First-principles data

crystal & space group & system & lab value & method & remark & surface energy [J/m2] \\
\hline
CaMg2Bi2 & P-3m1 & (0001) surface, 15.2 Å film & - & WC & doubtful: it includes the strain energy of another functional's geometry & 0.55 \\
trigonal tellurium(0001) & - & 7.9 Å thick film & - & MACE-MPA-0 (machine-learned potential) & doubtful & 0.29 \\
monoclinic Al1 Pb1(100) & No. 12 & 5.3 Å thick film & - & PBE & doubtful: it includes the strain energy of another functional's geometry & 0.34 \\
CaFCl & P63/mmc & (11-20) surface, 9.8 Å film & - & r2SCAN+rVV10 & - & 0.78 \\
monoclinic Ge1 S1 Sn1 Te1(010) & No. 8 & 4.2 Å thick film & - & BLYP & doubtful: it includes the strain energy of another functional's geometry & 0.00 \\
rhombohedral Cd1 Co1 Te2(11$\bar{2}$0) & No. 160 & 6.4 Å thick film & - & PBE & not the ground state; doubtful: it includes the strain energy of another functional's geometry & 0.20 \\
Mo3CrN4 & P-3m1 & (10-10) surface, 12.3 Å film & - & PET-OMat-S (machine-learned potential) & - & 1.68 \\
BaCd2P2 & P-3m1 & (10-11) surface, 10.3 Å film & - & LAK & doubtful: it includes the strain energy of another functional's geometry & 0.43 \\
monoclinic Ge2 Si2 Ti1 V1(100) & No. 5 & 6.2 Å thick film & - & PBEsol & - & 1.85 \\
orthorhombic Al2 In1 P3(100) & No. 36 & 12.0 Å thick film & - & PBE+D3(BJ) & doubtful: it includes the strain energy of another functional's geometry & 1.01 \\
trigonal B1 Ga1 P2(11$\bar{2}$0) & No. 156 & 5.2 Å thick film & - & PET-OMat-S (machine-learned potential) & - & 0.60 \\
rhombohedral diiron trioxide (Fe$_2$O$_3$) & No. 167 & (0001) surface, 8.8 Å thick film & Fe2O3 (haematite, R-3c): mean surface energy = 1.357 J/m² (surface free energy in vacuo) & rigid-ion Morse (force field) & - & 3.66 \\
hexagonal Be2 Mn1(10$\bar{1}$0) & No. 194 & 7.1 Å thick film & - & PBEsol & doubtful & 3.60 \\
rhombohedral Ni1 Pt1(11$\bar{2}$0) & No. 166 & 6.7 Å thick film & - & PBEsol & - & 2.38 \\
Si3CGe2 & P3m1 & (11-20) surface, 3.6 Å film & - & LDA & - & 0.67 \\
NaCl-type stannous selenide(001) & - & 6.0 Å thick film & - & r2SCAN & doubtful: it includes the strain energy of another functional's geometry & 0.09 \\
orthorhombic Nb1 P2 Ta1(010) & No. 44 & 6.6 Å thick film & - & PBEsol & - & 2.94 \\
cubic lithium aluminum tetrafluoride (LiAlF$_4$) & No. 215 & (110) surface, 8.8 Å thick film & - & vdW-DF-cx & - & 0.51 \\
cubic elemental iron (Fe) & No. 225 & (001) surface, 8.5 Å thick film & Fe (phase not stated): mean surface energy = 1.95 J/m² (solid-vapor surface) & PBEsol & doubtful & 3.88 \\
tetragonal Cu1 Th2(101) & No. 140 & 4.4 Å thick film & - & r2SCAN+D3(BJ) & doubtful: it includes the strain energy of another functional's geometry & 1.47 \\
orthorhombic zirconium diarsenide (ZrAs$_2$) & No. 62 & (001) surface, 9.1 Å thick film & - & PET-OMat-S (machine-learned potential) & - & 1.14 \\
orthorhombic As2 Ga5 P1 Sb2(100) & No. 44 & 6.3 Å thick film & - & r2SCAN & doubtful: it includes the strain energy of another functional's geometry & 0.67 \\
trigonal C1 Si5(11$\bar{2}$0) & No. 156 & 5.4 Å thick film & - & r2SCAN & doubtful: it includes the strain energy of another functional's geometry & 1.08 \\
monoclinic Hf1 S4 Sn1(010) & No. 7 & 6.3 Å thick film & - & MACE-MPA-0 (machine-learned potential) & - & 0.27 \\
monoclinic Ge1 Sb2 Sn1 Te5(010) & No. 8 & 12.2 Å thick film & - & PBE & doubtful: it includes the strain energy of another functional's geometry & 0.12 \\
delta2-molybdenum mononitride(10$\bar{1}$0) & - & 10.0 Å thick film & - & optB88-vdW & doubtful: it includes the strain energy of another functional's geometry & 1.55 \\
orthorhombic nickel monogermanide(001) & - & 11.5 Å thick film & - & r2SCAN & - & 1.55 \\
chalcopyrite silver gallium disulfide(110) & - & 6.0 Å thick film & - & PBEsol & - & 0.45 \\
orthorhombic As1 Co1 Pd1(010) & No. 62 & 3.7 Å thick film & - & PBE & - & 1.32 \\
InBNSb & P3m1 & (11-20) surface, 7.2 Å film & - & r2SCAN & doubtful: it includes the strain energy of another functional's geometry & 0.32 \\
wilkmanite (Ni3Se4) & C2/m & (001) surface, 15.8 Å film & - & r2SCAN & - & 0.93 \\
Sn2CSi & P3m1 & (11-20) surface, 5.9 Å film & - & PBE & - & 0.70 \\